Zn(NH2)F [I4mm] by r2SCAN meta-GGA → density 2.86 g/cm³, energy above competing phases 19 meV/atom, cohesive energy 3.38 eV/atom
Tl3VO4 [I-43m] by r2SCAN meta-GGA → calculated band gap 2.71 eV
La5NdAl6O18 [P321], temperature: 300, grain: 20 by Boltzmann equation in the hybrid HSE06 → mean lattice thermal conductivity at 300 K by the Boltzmann equation in HSE06 7.38 W/(m K), lattice thermal conductivity in its worst direction at 300 K by the Boltzmann equation in HSE06 6.60 W/(m K), ratio of the best direction's lattice thermal conductivity to the worst's at 300 K by the Boltzmann equation in HSE06 1.36, mean width of the phonons, as a share of their frequency, at 300 K by the Boltzmann equation in HSE06 2.39 %, mean lattice thermal conductivity in HSE06 at 300 K in grains of 20 nm 5 W/(m K)
TlGdTi2O6 [Pmn21] by r2SCAN meta-GGA → density 7.63 g/cm³, energy above competing phases 141 meV/atom, cohesive energy 6.21 eV/atom
Ba5Ca2Rh3 [Cmc21] by r2SCAN meta-GGA → volume 34.7 Å³ per atom
V2W2O11 [Cmm2] by r2SCAN+U → formation energy -2.21 eV per atom
Tl2In10Sn3Te19 [C2] by r2SCAN+rVV10 → density 5.84 g/cm³, energy above competing phases 25 meV/atom, cohesive energy 3.01 eV/atom
La3Bi2Te3 [P4/nmm], spin-orbit: if heavy by the Boltzmann equation for a metal (r2SCAN, scaled by Ziman's formula, with PBEsol's spin-orbit correction) → phonon-limited resistivity at 77 K by Ziman's formula in r2SCAN, with any correction for spin-orbit coupling 6.82 μΩ cm
Mn2V3F10 [C2/m] by r2SCAN+U → shear modulus 20 GPa, Young's modulus 52 GPa
NaAlSi6O(CN2)4N6(10-2) [P1] by r2SCAN meta-GGA → surface energy 1.28 J/m²
Li4Au2InSn [P-4m2] by r2SCAN meta-GGA → width of the clear window above the lowest plasmon 0.00 eV, width of the hyperbolic range of photon energy 0.00 eV, chroma C* 61, lightness L* 90, redness a* -10, yellowness b* 60
InV3O8 [P1] by Boltzmann equation in the hybrid HSE06 (remark: without scattering by spins) → ratio of the best direction's lattice thermal conductivity to the worst's at 300 K by the Boltzmann equation in HSE06 1.58, lattice thermal conductivity in its worst direction at 300 K by the Boltzmann equation in HSE06 2.72 W/(m K), mean lattice thermal conductivity in HSE06 at 300 K 3.6 W/(m K)